Formula & Space group & System & Method & Remark & Result & expt. \\
\hline
In2Ga4AlN7 & Imm2 & - & HISS & - & calculated lowest direct bandgap 2.621 eV & - \\
Be2Cd2MgTe5 & I-4m2 & +2.25% shear strain between [001] and [110] & PBEsol & - & E_strained − E_unstrained 0.964 meV/atom; τ_shear 0.477 GPa & - \\
Cd2MgSe2Te & Imm2 & on the lattice of MgZn2Se2Te & r²SCAN0 & - & calculated VBM–CBM gap 3.33 eV & - \\
TiCo2Si & Fm-3m & - & r2SCAN & without LO-TO splitting & highest-frequency Γ mode without LO–TO splitting 328 cm-1 & - \\
wurtzite aluminum antimonide & - & -2.25% biaxial strain in the (0001) plane, other dimensions held & DD-PBE0 & - & calculated lowest direct bandgap 1.694 eV & unstrained AlSb (zincblende, F-43m): smallest direct gap = 2.39 eV (0 K) \\
HNa2PS4 & P1 & - & PBEsol & - & electron effective mass m* 0.99 m_e & - \\
Hf2N3Nb2 & Imm2 & - & MACE-MPA-0 (machine-learned potential) & - & atomic volume 12.7 Å3/atom & - \\
BGaIn2Sb4 & Pmm2 & - & PET-OMAD-S (machine-learned potential) & - & atomic volume 28.2 Å3/atom & - \\